Computed values

crystal	symmetry	functional	crystal density [g cm⁻³]	formation energy ΔEcp relative to the most competing phases [meV atom⁻¹]
(PCl3)(BrCl)	P1	r²SCAN+D4	2.19	144